DFT results

RPBE predicts that the bcc W Σ3(111)[1-10] symmetric tilt grain boundary with interstitial C (one C atom per 0.17 nm² of boundary, pulled along its normal at 0 K with the lateral lattice held, 30-site bicrystal 4.5 Å across at its narrowest with boundaries 14 Å apart) (remark: not checked against measurements) has a last normal stress before it first gives way of 32.8 GPa.